Simulation summary

AuCrSe4 (P2/m, monoclinic), point defect Va_Se^{×} (next to 2 Cr and 1 Se), 24-atom cell, from the pure elements
functional: SevenNet-0 (machine-learned potential)
E_f: 0.81 eV

KGaH2 (Cmcm), (001) surface, 18.0 Å film
functional: hybrid DFT (HSE06)
remark: doubtful: it includes the strain energy of another functional's geometry
specific surface energy: 0.69 J m-2

Pb2AsI (R3m), neutral As-on-Pb antisite (3-fold site), 28-atom cell
functional: DFT-PBEsol
mean density of states in a window of roughly ±0.4 eV centred on EF: 0.222 states/eV per atom

MoS2Te2Zr (Cm, monoclinic)
functional: HISS
calculated band-gap energy: 0.00 eV

AsPSrTl2 (P1, triclinic)
functional: DFT (r2SCAN)
atomic volume: 29.1 Å³ per atom

Fe2IrAl3 (P4/mmm), (110) surface, 8.2 Å film
functional: HSE03
remark: doubtful: it includes the strain energy of another functional's geometry
specific surface energy: 1.47 J m-2

CuGa2Sc2 (P4/mbm, tetragonal), (100)-oriented surface, 6.4 Å film
functional: DFT (LDA)
calculated band-gap energy: 0.00 eV

CuLi5O4 (P-1, triclinic)
functional: HISS
calculated direct band gap: 3.529 eV
directionally averaged hole effective mass (harmonic mean): 1.619 m0